At the r²SCAN+rVV10 level, wurtzite AlN co-doped with Mg (4.17% of cation sites) and V (2.08% of cation sites) (σ = 0, monodomain, single SQS configuration, Al₄₅Mg₂VN₄₈) (remark: not checked against measurements) shows a piezoelectric constant e33 of 1.55 C/m², a piezoelectric constant e31 of -0.59 C/m², a piezoelectric constant e15 of -0.30 C/m² and a piezoelectric constant e31,f of a clamped film of -1.06 C/m².
At the HSE06 hybrid DFT level, wurtzite AlN co-doped with Mg (8.33% of cation sites) and Si (8.33% of cation sites) (σ = 0, monodomain, single SQS configuration, Al₄₀Mg₄Si₄N₄₈) (remark: not checked against measurements) shows a piezoelectric constant e33 of 1.50 C/m², a piezoelectric constant e31 of -0.59 C/m², a piezoelectric constant e15 of -0.32 C/m² and a piezoelectric constant e31,f of a clamped film of -1.04 C/m².
At the DFT-LDA level, wurtzite Al0.75Sc0.25N with Gd on 2.08% of the cation sites (stress-free, one quasi-random Al35Sc12GdN48 cell, single domain) (remark: not checked against measurements) shows a piezoelectric constant e33 of 2.45 C/m², a piezoelectric constant e31 of -0.76 C/m², a piezoelectric constant e15 of -0.32 C/m² and a piezoelectric constant e31,f of a clamped film of -2.21 C/m².
At the DFT (PBEsol) level, wurtzite AlN co-doped with Mg (8.33% of cation sites) and Ti (8.33% of cation sites) ((0001)-oriented film at -1% biaxial strain, single Al₄₀Mg₄Ti₄N₄₈ special quasirandom structure, monodomain) (remark: not checked against measurements) shows a piezoelectric constant e33 of 1.68 C/m², a piezoelectric constant e31 of -0.69 C/m², a piezoelectric constant e15 of -0.36 C/m² and a piezoelectric constant e31,f of a clamped film of -1.32 C/m².
According to DFT-LDA, Mg-doped wurtzite ZnO with Mg on 16.7% of cation sites (σ = 0, monodomain, single SQS configuration, Zn₄₀Mg₈O₄₈) (remark: not checked against measurements) has a piezoelectric constant e33 of 1.37 C/m², a piezoelectric constant e31 of -0.68 C/m², a piezoelectric constant e15 of -0.52 C/m² and a piezoelectric constant e31,f of a clamped film of -1.41 C/m².
At the DFT-LDA level, polar orthorhombic (Pca21) ZrO₂ with Ca on 3.12% of the cation sites and compensating vacancies on 1.56% of the O sites (one Zr₃₁CaO₆₃ quasi-random supercell as a single-domain (001) film, equibiaxial strain of +2%, Voigt axes set with 1 on the long axis and 3 on the polarization vector counted from the fluorite structure) (remark: not checked against measurements) shows a piezoelectric constant e33 of -2.15 C/m², a piezoelectric constant e31 of -1.91 C/m², a piezoelectric constant e32 of -1.85 C/m², a piezoelectric constant e15 of -0.38 C/m² and a piezoelectric constant e24 of 0.59 C/m².
At the DFT-LDA level, Sc-doped wurtzite GaN with Sc on 41.7% of cation sites ((0001)-oriented film at +3% biaxial strain, single Ga₂₈Sc₂₀N₄₈ special quasirandom structure, monodomain) (remark: not checked against measurements) shows a piezoelectric constant e33 of 3.63 C/m², a piezoelectric constant e31 of -0.57 C/m², a piezoelectric constant e15 of -0.12 C/m² and a piezoelectric constant e31,f of a clamped film of -3.97 C/m².
At the HSE06 hybrid DFT level, Hf₀.₅Zr₀.₅O₂ (polar orthorhombic, Pca2_1) co-doped with La on 12.5% and Ge on 6.25% of cation sites, with charge-compensating vacancies on 3.12% of the O sublattice (at zero stress, single quasirandom Hf₁₃Zr₁₃La₄Ge₂O₆₂ supercell without domain walls, tensor axes: 1 long axis, 3 along P (P = 0 in fluorite)) (remark: not checked against measurements; the polar phase is strongly distorted) shows a piezoelectric constant e33 of -0.50 C/m², a piezoelectric constant e31 of -0.67 C/m², a piezoelectric constant e32 of -0.52 C/m², a piezoelectric constant e15 of 0.21 C/m² and a piezoelectric constant e24 of 0.97 C/m².
According to r2SCAN meta-GGA, B-doped wurtzite Al₀.₆₇Sc₀.₃₃N with B on 16.7% of cation sites ((0001)-oriented film at 0% biaxial strain, single Al₂₄Sc₁₆B₈N₄₈ special quasirandom structure, monodomain) (remark: not checked against measurements) has a piezoelectric constant e33 of 2.38 C/m², a piezoelectric constant e31 of -0.61 C/m², a piezoelectric constant e15 of -0.15 C/m² and a piezoelectric constant e31,f of a clamped film of -2.01 C/m².
At the r2SCAN meta-GGA level, wurtzite AlN with Zn on 8.33% of the cation sites and Si on 8.33% of the cation sites ((0001) film at -3% biaxial strain, one quasi-random Al40Zn4Si4N48 cell, single domain) (remark: not checked against measurements) shows a piezoelectric constant e33 of 0.87 C/m², a piezoelectric constant e31 of -0.75 C/m², a piezoelectric constant e15 of -0.51 C/m² and a piezoelectric constant e31,f of a clamped film of -0.96 C/m².
According to DFT (PBEsol), wurtzite ZnO with Mg on 25% of the cation sites, with the dopants filling adjacent basal planes in turn (stress-free, Zn36Mg12O48 cell, single domain) (remark: not checked against measurements) has a piezoelectric constant e33 of 1.36 C/m², a piezoelectric constant e31 of -0.61 C/m², a piezoelectric constant e15 of -0.48 C/m² and a piezoelectric constant e31,f of a clamped film of -1.33 C/m².
According to DFT (PBEsol), polar orthorhombic (Pca21) ZrO₂ with Sr on 3.12% of the cation sites and compensating vacancies on 1.56% of the O sites (one Zr₃₁SrO₆₃ quasi-random supercell as a single-domain (001) film, equibiaxial strain of +2%, Voigt axes set with 1 on the long axis and 3 on the polarization vector counted from the fluorite structure) (remark: not checked against measurements) has a piezoelectric constant e33 of -2.09 C/m², a piezoelectric constant e31 of -2.75 C/m², a piezoelectric constant e32 of -2.20 C/m², a piezoelectric constant e15 of -0.57 C/m² and a piezoelectric constant e24 of 0.53 C/m².
At the DFT (PBEsol) level, polar orthorhombic (Pca21) ZrO₂ with Mg on 3.12% of the cation sites and compensating vacancies on 1.56% of the O sites (one Zr₃₁MgO₆₃ quasi-random supercell as a single-domain (111) film, equibiaxial strain of -3%, Voigt axes set with 1 on the long axis and 3 on the polarization vector counted from the fluorite structure) (remark: not checked against measurements) shows a piezoelectric constant e33 of -2.52 C/m², a piezoelectric constant e31 of -0.90 C/m², a piezoelectric constant e32 of -2.16 C/m², a piezoelectric constant e15 of -0.15 C/m² and a piezoelectric constant e24 of 0.83 C/m².
According to r²SCAN+rVV10, B-doped wurtzite Al₀.₆₇Sc₀.₃₃N with B on 12.5% of cation sites (σ = 0, monodomain, single SQS configuration, Al₂₆Sc₁₆B₆N₄₈) (remark: not checked against measurements) has a piezoelectric constant e33 of 2.37 C/m², a piezoelectric constant e31 of -0.75 C/m², a piezoelectric constant e15 of -0.24 C/m² and a piezoelectric constant e31,f of a clamped film of -2.37 C/m².
According to DFT (PBEsol), polar orthorhombic (Pca21) ZrO₂ with Cd on 3.12% of the cation sites and compensating vacancies on 1.56% of the O sites (at zero stress, single quasirandom Zr₃₁CdO₆₃ supercell without domain walls, tensor axes: 1 long axis, 3 along P (P = 0 in fluorite)) (remark: not checked against measurements) has a piezoelectric constant e33 of -1.36 C/m², a piezoelectric constant e31 of -1.32 C/m², a piezoelectric constant e32 of -1.73 C/m², a piezoelectric constant e15 of -0.19 C/m² and a piezoelectric constant e24 of 0.72 C/m².
At the DFT-LDA level, polar Pca2₁ orthorhombic ZrO₂ (film orientation (111), biaxial strain -2%, domain state: single, tensor axes: 1 = long axis, 3 = P direction from the fluorite reference) (remark: not checked against measurements) shows a piezoelectric constant e33 of -2.40 C/m², a piezoelectric constant e31 of -0.97 C/m², a piezoelectric constant e32 of -1.93 C/m², a piezoelectric constant e15 of -0.13 C/m² and a piezoelectric constant e24 of 0.79 C/m².